DFT results

Calculations on Y2Ni4GeSb3 (#115) with r²SCAN yield a states at the Fermi level per eV per atom of its element (Y 4d) of 0.44, a states at the Fermi level per eV per atom of its element (Ni 3d) of 0.51, a states at the Fermi level per eV per atom of its element (Ge 4s) of 0.13, a states at the Fermi level per eV per atom of its element (Ge 4p) of 0.24, a states at the Fermi level per eV per atom of its element (Sb 5s) of 0.044 and a states at the Fermi level per eV per atom of its element (Sb 5p) of 0.27.
With r²SCAN, we obtain for Cu3NiSe4 (#121) a states at the Fermi level per eV per atom of its element (Cu 3d) of 0.46, a states at the Fermi level per eV per atom of its element (Ni 3d) of 0.97 and a states at the Fermi level per eV per atom of its element (Se 4p) of 0.77.